Calculated properties

Formula & Symmetry & System & Functional & Remark & Surface energy [J/m2] \\
\hline
Sn$_2$Ni$_4$Sr(101) surface & #140 & 13.7 Å slab & SG4 & doubtful: it includes the strain energy of another functional's geometry & 1.38 \\
Al$_2$Sr$_3$Ge$_2$(010) surface & #71 & 12.0 Å slab & DFT-r2SCAN & - & 0.91 \\
IrAsTe & P21/c & (001) surface, 12.4 Å film & LAK & doubtful: it includes the strain energy of another functional's geometry & 0.79 \\
D022 VPt3 & I4/mmm & (100) surface, 3.8 Å film & DFT (LDA) & doubtful: it includes the strain energy of another functional's geometry & 2.67 \\
Ni$_3$Ti$_3$GeSi$_2$(10$\bar{1}$0) surface & #189 & 15.8 Å slab & DFT (LDA) & doubtful: it includes the strain energy of another functional's geometry & 3.05 \\
KCl2 & C2/m & (010) surface, 8.7 Å film & DFT-HSE06 & - & 0.26 \\
Ir$_2$FeTi$_3$(101) surface & #123 & 5.6 Å slab & DFT-PBEsol & - & 2.71 \\
Ag7Zn2Ga2 & Imm2 & (010) surface, 5.9 Å film & DFT-PBEsol & - & 0.92 \\
CuAgSr(11$\bar{2}$0) surface & #187 & 13.4 Å slab & DFT-HSE06 & doubtful: it includes the strain energy of another functional's geometry & 0.70 \\
Ga$_2$In$_2$La$_3$(001) surface & #12 & 7.8 Å slab & PET-OMAD-S (machine-learned potential) & - & 0.73 \\
Ba$_2$GeBi$_2$(010) surface & #12 & 9.2 Å slab & DFT-r2SCAN & - & 0.50 \\
HgCu$_2$SiS$_3$Se(010) surface & #8 & 3.9 Å slab & PET-OMat-S (machine-learned potential) & - & 0.33 \\
Ga$_2$Pd$_2$ScLa(10$\bar{1}$0) surface & #164 & 11.5 Å slab & PET-MAD-S 1.6 (machine-learned potential) & - & 1.51 \\
Mn$_4$CrNb$_5$(110) surface & #123 & 8.6 Å slab & DFT-r2SCAN & - & 2.31 \\
MoIr4Cu3Al4 & C2 & (100) surface, 12.2 Å film & vdW-DF3-opt1 & doubtful: it includes the strain energy of another functional's geometry & 2.34 \\
AlNbC(110) surface & #129 & 11.1 Å slab & PET-OMAD-S (machine-learned potential) & - & 1.35 \\
AlInSc(11$\bar{2}$0) surface & #187 & 9.3 Å slab & WC & doubtful: it includes the strain energy of another functional's geometry & 1.02 \\
Ni$_2$Co$_3$Ru$_2$(010) surface & #8 & 8.9 Å slab & DFT-r2SCAN & doubtful & 2.53 \\
Al$_3$CuNi$_4$(110) surface & #123 & 10.2 Å slab & DFT-HSE06 & doubtful: it includes the strain energy of another functional's geometry & 1.73 \\
Ru$_5$Nb$_2$Ti$_3$(110) surface & #123 & 4.3 Å slab & DFT-PBEsol & - & 2.44 \\
ZnMoNb$_2$(110) surface & #123 & 6.9 Å slab & DFT-r2SCAN & - & 2.35 \\
SnGeTe$_3$(010) surface & #46 & 18.9 Å slab & DFT-HSE06 & doubtful: it includes the strain energy of another functional's geometry & 0.08 \\
AuPd$_8$(100) surface & #139 & 4.1 Å slab & DFT-r2SCAN & - & 1.78 \\
β-silver aluminium oxide(100) surface & - & 5.3 Å slab & r²SCAN+D3(BJ)-ATM & - & 0.89 \\
SnCa$_3$(10$\bar{1}$0) surface & #176 & 12.4 Å slab & PET-OMat-S (machine-learned potential) & - & 0.53 \\
InNi$_2$U$_2$(100) surface & #127 & 11.2 Å slab & DFT (LDA) & doubtful & 1.86 \\
neptunium monoantimonide(001) surface & #225 & 12.2 Å slab & PBEsol+SOC & - & 0.83 \\
Y2Ni2Ga & Immm & (100) surface, 6.2 Å film & vdW-DF-cx & doubtful: it includes the strain energy of another functional's geometry & 1.80 \\
V5GaAl2 & I4/mmm & (100) surface, 5.5 Å film & DFT (LDA) & doubtful: it includes the strain energy of another functional's geometry & 2.29 \\
CaRuBN & P4/nmm & (100) surface, 3.6 Å film & DFT-HSE06 & doubtful: it includes the strain energy of another functional's geometry & 1.67 \\
Ag$_2$AuPt(11$\bar{2}$0) surface & #166 & 5.6 Å slab & PET-OMat-S (machine-learned potential) & - & 1.14 \\
Y$_2$SiSe(10$\bar{1}$0) surface & #166 & 7.0 Å slab & DFT-PBEsol & - & 1.59 \\